crystal & case & theory & mean Bader charge of Tb [e] & mean Bader charge of Hf [e] & mean Bader charge of Zr [e] & mean Bader charge of O [e] \\
\hline
monoclinic P21/c Hf$_{0.5}$Zr$_{0.5}$O$_2$ with 12.5% cation-site Tb doping and 3.12% of O sites vacant for charge compensation & 0 GPa, Hf$_{14}$Zr$_{14}$Tb$_4$O$_{62}$ quasirandom supercell, single configuration & r2SCAN+rVV10 & 2.20 & 2.71 & 2.68 & -1.36 \\